First-principles data

Ru_1 on Rh(111) by transition-state theory on PBEsol (remark: the same calculation in r2SCAN+rVV10 missed its lab check on barriers; functionals disagree on its spin) → single-path hopping rate in the most favorable direction at 25 °C 3.8e+08 s⁻¹, single-path hopping rate in the most favorable direction at 100 °C 2.3e+09 s⁻¹, single-path hopping rate in the most favorable direction at 250 °C 1.7e+10 s⁻¹, single-path hopping rate in the most favorable direction at 400 °C 5.3e+10 s⁻¹
a single Mo adatom on one layer of pseudomorphic Pd on Cu(100) by transition-state theory on PBEsol with r²SCAN+rVV10's prefactor (remark: not checked against measurements; the adatom is metastable, as it's lower once it enters or rearranges the surface; the adatom is partly embedded, or the surface buckles under it; probably depends on the cell's size; functionals disagree on its spin; the added element's arrangement is assumed) → single-path hopping rate in the most favorable direction at 25 °C 15000 s⁻¹, single-path hopping rate in the most favorable direction at 100 °C 740000 s⁻¹, single-path hopping rate in the most favorable direction at 250 °C 6.3e+07 s⁻¹, single-path hopping rate in the most favorable direction at 400 °C 7.4e+08 s⁻¹
single Cl adatom on clean tetragonal W2N(001) (β-Mo2N structure) by transition-state theory on r²SCAN+rVV10 with rev-vdW-DF2's prefactor (remark: this method missed its lab check on barriers; the slab's magnetism may be an artefact; the surface is metastable, as it has a lower form; only a scale, as the barrier is under 3 kT) → single-path hopping rate in the most favorable direction at 400 °C 2.6e+11 s⁻¹
single molybdenum adatom on Ta(110) whose surface layer is a quarter Co by transition-state theory on RPBE with PBEsol's prefactor (remark: not checked against measurements; the adatom is metastable, as it's lower once it enters or rearranges the surface; the slab's magnetism may be an artefact; the added element's arrangement is assumed) → single-path hopping rate in the most favorable direction at 25 °C 7.2e-16 s⁻¹, single-path hopping rate in the most favorable direction at 100 °C 2.8e-10 s⁻¹, single-path hopping rate in the most favorable direction at 250 °C 0.00064 s⁻¹, single-path hopping rate in the most favorable direction at 400 °C 2.2 s⁻¹
a single H adatom on Pt(111) by transition-state theory on PBEsol with r²SCAN+rVV10's prefactor (remark: the same calculation in r2SCAN+rVV10 missed its lab check on barriers; only a scale, as the barrier is under 3 kT) → single-path hopping rate in the most favorable direction at 100 °C 1e+12 s⁻¹, single-path hopping rate in the most favorable direction at 250 °C 2.1e+12 s⁻¹, single-path hopping rate in the most favorable direction at 400 °C 3.2e+12 s⁻¹
single Cu adatom on bare Ti-terminated TiN(111) by transition-state theory on rev-vdW-DF2 (remark: the same calculation in r2SCAN+rVV10 missed its lab check on barriers; the program warned about an electronic state) → single-path hopping rate in the most favorable direction at 25 °C 1.7e+10 s⁻¹, single-path hopping rate in the most favorable direction at 100 °C 4.3e+10 s⁻¹
Cu_1 on Ir(110) by transition-state theory on r²SCAN+rVV10 with PBEsol's prefactor (remark: this method missed its lab check on barriers; the program warned about an electronic state; the slab's magnetism may be an artefact) → single-path hopping rate in the most favorable direction at 25 °C 25 s⁻¹, single-path hopping rate in the most favorable direction at 100 °C 4100 s⁻¹, single-path hopping rate in the most favorable direction at 250 °C 1.4e+06 s⁻¹, single-path hopping rate in the most favorable direction at 400 °C 3.6e+07 s⁻¹
single Cu adatom on a single pseudomorphic layer of W on Ru(0001) by transition-state theory on RPBE with r²SCAN+rVV10's prefactor (remark: not checked against measurements; the added element's arrangement is assumed) → single-path hopping rate in the most favorable direction at 25 °C 5.5e+10 s⁻¹
isolated Mo adatom on Mo(110) with 0.25 ML of Al substituted into the surface layer by transition-state theory on r²SCAN+rVV10 (remark: not checked against measurements; the added element's arrangement is assumed) → single-path hopping rate in the most favorable direction at 25 °C 1.7e-09 s⁻¹, single-path hopping rate in the most favorable direction at 100 °C 3.2e-05 s⁻¹, single-path hopping rate in the most favorable direction at 250 °C 2.4 s⁻¹, single-path hopping rate in the most favorable direction at 400 °C 1200 s⁻¹
a single W adatom on W(110) with Cu in a quarter of its top layer by transition-state theory on r²SCAN+rVV10 (remark: not checked against measurements; the added element's arrangement is assumed) → single-path hopping rate in the most favorable direction at 25 °C 2.7e-08 s⁻¹, single-path hopping rate in the most favorable direction at 100 °C 0.00028 s⁻¹, single-path hopping rate in the most favorable direction at 250 °C 11 s⁻¹, single-path hopping rate in the most favorable direction at 400 °C 3700 s⁻¹
single Si atom adsorbed on clean AlN(10-10) by transition-state theory on r²SCAN+rVV10 (remark: this method missed its lab check on barriers) → single-path hopping rate in the most favorable direction at 25 °C 1.5e+11 s⁻¹
single Rh adatom on bare wurtzite ZnO(10-10) by transition-state theory on r²SCAN+rVV10 (remark: this method missed its lab check on barriers) → single-path hopping rate in the most favorable direction at 25 °C 1e+07 s⁻¹, single-path hopping rate in the most favorable direction at 100 °C 1.2e+08 s⁻¹, single-path hopping rate in the most favorable direction at 250 °C 1.8e+09 s⁻¹, single-path hopping rate in the most favorable direction at 400 °C 8.4e+09 s⁻¹
single Ru atom adsorbed on clean ZrN(100) by transition-state theory on rev-vdW-DF2 with r²SCAN+rVV10's prefactor (remark: the same calculation in r2SCAN+rVV10 missed its lab check on barriers; the program warned about an electronic state) → single-path hopping rate in the most favorable direction at 25 °C 1.9e-08 s⁻¹, single-path hopping rate in the most favorable direction at 100 °C 0.00021 s⁻¹, single-path hopping rate in the most favorable direction at 250 °C 8.4 s⁻¹, single-path hopping rate in the most favorable direction at 400 °C 3000 s⁻¹
homoepitaxial Al adatom on Al(110) by transition-state theory on RPBE with r²SCAN+rVV10's prefactor (remark: the same calculation in r2SCAN+rVV10 missed its lab check on barriers) → single-path hopping rate in the most favorable direction at 25 °C 2000 s⁻¹, single-path hopping rate in the most favorable direction at 100 °C 150000 s⁻¹, single-path hopping rate in the most favorable direction at 250 °C 2.1e+07 s⁻¹, single-path hopping rate in the most favorable direction at 400 °C 3.3e+08 s⁻¹
Nb_1 on Co(0001) by transition-state theory on RPBE (remark: the same calculation in r2SCAN+rVV10 missed its lab check on barriers) → single-path hopping rate in the most favorable direction at 25 °C 8.1e+07 s⁻¹, single-path hopping rate in the most favorable direction at 100 °C 6.5e+08 s⁻¹, single-path hopping rate in the most favorable direction at 250 °C 7e+09 s⁻¹, single-path hopping rate in the most favorable direction at 400 °C 2.6e+10 s⁻¹
isolated Cu adatom on Ni(111) under 1.5% biaxial compressive strain by transition-state theory on RPBE (remark: not checked against measurements; only a scale, as the barrier is under 3 kT) → single-path hopping rate in the most favorable direction at 25 °C 1.7e+11 s⁻¹, single-path hopping rate in the most favorable direction at 100 °C 2.7e+11 s⁻¹, single-path hopping rate in the most favorable direction at 250 °C 4.6e+11 s⁻¹, single-path hopping rate in the most favorable direction at 400 °C 6.2e+11 s⁻¹
a single Ti adatom on bare GaN(10-10) by transition-state theory on HSE06//r²SCAN+rVV10 with r²SCAN+rVV10's prefactor (remark: the same calculation in r2SCAN+rVV10 missed its lab check on barriers; the adatom is metastable, as it's lower once it enters or rearranges the surface; assumes that the spin changes freely along the path) → single-path hopping rate in the most favorable direction at 25 °C 35 s⁻¹, single-path hopping rate in the most favorable direction at 100 °C 6800 s⁻¹, single-path hopping rate in the most favorable direction at 250 °C 2.7e+06 s⁻¹, single-path hopping rate in the most favorable direction at 400 °C 7.6e+07 s⁻¹
isolated Al atom on Cl–Si(111) with one Cl bonded to every outermost Si atom by transition-state theory on rev-vdW-DF2 with r²SCAN+rVV10's prefactor (remark: the same calculation in r2SCAN+rVV10 missed its lab check on barriers) → single-path hopping rate in the most favorable direction at 25 °C 1.5e+10 s⁻¹, single-path hopping rate in the most favorable direction at 100 °C 4.3e+10 s⁻¹
a single Mo adatom on Os(0001) by transition-state theory on RPBE with r²SCAN+rVV10's prefactor (remark: the same calculation in r2SCAN+rVV10 missed its lab check on barriers) → single-path hopping rate in the most favorable direction at 25 °C 450 s⁻¹, single-path hopping rate in the most favorable direction at 100 °C 43000 s⁻¹, single-path hopping rate in the most favorable direction at 250 °C 7.7e+06 s⁻¹, single-path hopping rate in the most favorable direction at 400 °C 1.4e+08 s⁻¹